{"compound": "(110) TiCs2F6 surface", "space_group": "Fm-3m", "system": "slab thickness = 12.7 Å", "method": "r2SCAN+D3(BJ)-ATM+SOC", "VBM depth below vacuum [eV]": 8.68}
{"compound": "ScSbSe2Te", "system": "two-dimensional (2D) nanosheet", "method": "HSE12s", "remark": "doubtful", "VBM depth below vacuum [eV]": 5.18}
{"compound": "B2S2O9", "space_group": "C2", "system": "sheet, 2 layers", "method": "r2SCAN+D4", "VBM depth below vacuum [eV]": 9.95}
{"compound": "ReSeTe", "system": "two-dimensional (2D) nanosheet", "method": "r2SCAN+D3(BJ)", "VBM depth below vacuum [eV]": 5.04}
{"compound": "W2S3Se", "space_group": "Cm", "system": "sheet, 1 layer", "method": "optB88-vdW", "remark": "doubtful", "VBM depth below vacuum [eV]": 5.96}
{"compound": "(10-10) CuMgP surface", "space_group": "P63mc", "system": "slab thickness = 6.8 Å", "method": "DFT (LDA)", "VBM depth below vacuum [eV]": 4.69}
{"compound": "(110) tetragonal InAgSe2 surface", "system": "slab thickness = 8.6 Å", "method": "DFT (LDA)", "VBM depth below vacuum [eV]": 5.87}
{"compound": "AlPS4", "space_group": "C2/m", "system": "two-dimensional (2D) nanosheet, thickness of 3 layers", "method": "BLYP+D3", "VBM depth below vacuum [eV]": 5.58}
{"compound": "(010) InMgCsAs2 surface", "space_group": "C2/m", "system": "slab thickness = 8.8 Å", "method": "N12-SX", "VBM depth below vacuum [eV]": 3.77}
{"compound": "ordered Sn0.5Ge0.5S0.5Se0.5", "space_group": "P21/m", "system": "two-dimensional (2D) nanosheet, 1L", "method": "r2SCAN+rVV10", "VBM depth below vacuum [eV]": 4.94}
{"compound": "Cu2CrSe4", "system": "sheet", "method": "r2SCAN+rVV10", "VBM depth below vacuum [eV]": 5.10}
{"compound": "PtSnHfS6", "space_group": "P312", "system": "two-dimensional (2D) nanosheet, 1L", "method": "r2SCAN+rVV10+SOC", "VBM depth below vacuum [eV]": 6.80}